## trigonal W$_{2}$AlInO$_{8}$ [P-3m1, no. 164]
LDA results
remark: doubtful: it includes the strain energy of another functional's geometry
mixing energy relative to WInO$_{4}$ and WAlO$_{4}$ in the P-3m1 structure: 211.5 meV per atom